Calculated properties

| formula | system | theory | remark | E_seg at the most stable segregation site, relative to an interstitial site in bulk Mo (negative if bound) [eV] |
|---|---|---|---|---|
| H at the Σ5 (210)[001] symmetric tilt grain boundary in bcc Mo | one solute atom per 0.89 nm² | RPBE | the same calculation in r2SCAN missed its lab check | -0.83 |